Simulation summary

DFT (LDA) gives a (10-10)-oriented 4H-SiC surface (H-terminated 8.0 Å slab) a calculated band gap of 2.7 eV. Measurements on bulk SiC (4H, P63mc) find a band gap of 3.2 eV (298 K). DFT-PBEsol gives a (11-20)-oriented SnGe surface (P3m1, no. 156) (H-terminated 6.5 Å slab) a calculated band gap of 0.9 eV. DFT-PBE gives a (11-20)-oriented SiTiN₂ surface (R-3m, no. 166) (film thickness 8.3 Å) a calculated band gap of 0.0 eV. PBE0@PBE gives a (11-20) thin film of InN (thickness ≈ 7 Å, Ga substituted for the outermost In) a calculated band gap of 2.4 eV.